DFT results

[r2SCAN] orthorhombic PtCa₄Ge₃ in Imm2, #44: net magnetization = 0.00 Bohr magnetons per atom
[r2SCAN] rhombohedral Ga₂Ti₅C₃ in R-3m, #166: calculated E_gap = 0.00 eV